1. HfSn2S6 (space group C2/m), at 3 GPa: PBE+D3(BJ) a 12.62 Å, cell parameter along the b axis 3.600 Å, c 8.429 Å, theoretical density 5.395 g/cc, mean nearest-neighbour distance 2.541 Å, shortest center-to-vertex distance in the S coordination polyhedron 2.527 Å
2. rhombohedral Ga2Al2BP5 (space group #160), uniaxial strain ε = -1.5% along [11-20]: GGA-PBE a 3.765 Å, c 46.66 Å, theoretical density 3.155 g/cc, mean nearest-neighbour distance 2.249 Å, shortest center-to-vertex distance in the P coordination polyhedron 1.976 Å, longest P–neighbour distance in the first coordination sphere 2.375 Å